Calculated properties

1. MgBeTe2 (space group I-42d, no. 122): r²SCAN+rVV10 net moment 0.0 μB/atom
2. Pb4Sn2TaAsO13 (space group P21), temperature: 300: Boltzmann equation in r²SCAN mean lattice thermal conductivity at 300 K by the Boltzmann equation in r2SCAN 1.24 W/(m K), lattice thermal conductivity in its worst direction at 300 K by the Boltzmann equation in r2SCAN 1.20 W/(m K), ratio of the best direction's lattice thermal conductivity to the worst's at 300 K by the Boltzmann equation in r2SCAN 1.04, mean width of the phonons, as a share of their frequency, in r2SCAN at 300 K 3.6 %, share of the lattice thermal conductivity that is tunnelling between modes in r2SCAN at 300 K 49 %
3. dialuminum trisulfide (Al2S3) (space group Cc, no. 9): r2SCAN volume 22 Å³/atom
4. Pd5Ga2O8 (space group C2/m): r2SCAN net moment 0.0 μB/atom
5. Mn4Co8Ga3Si (space group R-3m, no. 166): r2SCAN density 8.55 g/cm³, energy above competing phases 1 meV/atom, cohesive energy 4.29 eV/atom, states at Fermi level 0.50 per eV per atom
6. SrLaAlGeO6 (space group F-43m, no. 216), (110) facet: r2SCAN surface energy 1.6 J/m2
7. SrZn4Ge (space group P-6m2, no. 187), (21-30) facet: r2SCAN surface energy 0.7 J/m2
8. Mg5RhPb (space group P4/mmm): r2SCAN net moment 0.0 μB/atom
9. RbGaSi7P2 (space group P21/c, no. 14): HSE06 volume 22 Å³/atom
10. Cu2Ge3As2Te2 (space group Pc, no. 7): r²SCAN+rVV10 energy of formation 0.0 eV/atom
11. HgAl2GeAs4 (space group I-42m, no. 121): r2SCAN net moment 0.0 μB/atom
12. scandium sesquiselenide (Sc2Se3) (space group Fddd, no. 70): r2SCAN volume 24 Å³/atom
13. Ti2PTe2 (space group R-3m, no. 166): optB86b-vdW density 5.85 g/cm³, energy above competing phases -20 meV/atom, states at Fermi level 0.47 per eV per atom
14. BaPb3Fe2Nb2O12 (space group P42nm, no. 102): r2SCAN shear modulus 44 GPa, Young's modulus 114 GPa
15. MgZn2BeO4 (space group I-42m, no. 121): r2SCAN shear modulus 62 GPa, Young's modulus 164 GPa
16. molybdic anhydride (MoO3) (space group P2/c, no. 13): r2SCAN bulk modulus 34 GPa
17. MoB2S4 (space group P-6m2, no. 187), (10-13) facet: r²SCAN+rVV10 (remark: may be polar) surface energy 1.2 J/m2
18. delta-gallium sesquioxide, temperature: 300, bands: hse06, carriers: electrons, doping: 19: AMSET (r²SCAN's bands fitted to HSE06's, with spin-orbit coupling) Seebeck coefficient with 10¹⁹ electrons per cm³ at 300 K by AMSET -114 μV/K, peak power factor with electrons at 300 K by AMSET 4.3 μW/(cm K²), peak power factor with electrons at 300 K by AMSET along the best axis 4.3 μW/(cm K²), ratio of the best axis's peak power factor with electrons at 300 K by AMSET to the worst axis's at that doping 1.0, peak figure of merit with electrons at 300 K for an assumed lattice 0.12
19. W4FeB4 (space group C2/m): r2SCAN bulk modulus 343 GPa
20. ScTiRu2 (space group P4/mmm, no. 123), (211) facet: PBEsol work function 3.8 eV
21. Li2InAl (space group R-3m, no. 166), (0001) facet: r2SCAN work function 3.3 eV
22. HfV3O8 (space group Pc, no. 7): r²SCAN+U bulk modulus 187 GPa
23. ZnBe2O3 (space group Cmc21): r2SCAN energy of formation -2.5 eV/atom
24. Sc3ZrC3O (space group Pmmm, no. 47): linear response in r²SCAN electron-phonon coupling λ 0.35